With DFT (PBE), we obtain for Si6CSn3Ge2 [Cm] a mean distance from Sn to its nearest neighbour of 2.583 Å and a mean distance from Ge to its nearest neighbour of 2.515 Å.

With DFT (PBE), we obtain for SnSi3C2Ge2 [Pm] a mean distance from Sn to its nearest neighbour of 2.248 Å.

Calculations on SnPbSi6C4Ge4 [Pm] with DFT (PBE) yield a mean distance from Sn to its nearest neighbour of 2.323 Å and a mean distance from Pb to its nearest neighbour of 2.394 Å.